| Formula | Symmetry | System | Functional | Result |
|---|---|---|---|---|
| Cs₂Ba₂STe₂ | C2/m, No. 12 | - | DFT (r2SCAN) | density 4.271 g/cm³; mean distance to the nearest neighbour 3.222 Å; lattice constant a 17.21 Å; lattice constant b 5.470 Å; lattice constant c 7.618 Å; β of the conventional cell 116.1 ° |
| BSe | R-3m, No. 166 | - | r2SCAN+D4 | hole mass (harmonic mean over directions) 0.561 m_e |
| ordered In₀.₅Ga₀.₅Bi | I-42d, No. 122 | +2.4% (001) biaxial strain | PET-OMAD-S (machine-learned potential) | energy relative to the unstrained cell 5.244 meV/atom; mean in-plane stress, positive in tension 0.947 GPa |
| PbSnSeTe | P6₃mc, No. 186 | - | LC-ωPBE | theoretical smallest direct gap 5.011 eV |
| Be₅Fe | F-43m, No. 216 | AFM, alternating (001) planes | DFT (PBEsol) | density of states within about 0.4 eV of the Fermi level 0.590 states/eV per atom; largest spin moment on one atom 1.147 μB; energy relative to the ferromagnetic start 35.07 meV per Fe atom |
| Sr₂Si₃O₈ | C2/m, No. 12 | - | DFT (r2SCAN) | electron effective mass 0.47 m_e |
| Ag2HgSiS3Te | Cm | +2% biaxial strain in the (010) plane | hybrid DFT (HSE06) | theoretical smallest direct gap 1.284 eV; energy relative to the unstrained cell 4.954 meV/atom; mean in-plane stress, positive in tension 1.679 GPa |
| CrIr₃Ru₂ | Amm2, No. 38 | - | DFT (PBEsol) | volume 13.4 Å³/atom |